First-principles data

r2SCAN+D3(BJ)-ATM predicts that Nb4N4S3O in #1 (remark: doubtful: the cell and its end members may not have kept one structure) has a NbNO–NbNS mixing energy (P21/c endmembers as reference) of 71.49 meV atom⁻¹.